First-principles data

When Ti2N2O (Cmc21) is calculated with PBEsol, the formation energy is -1.85 eV/atom.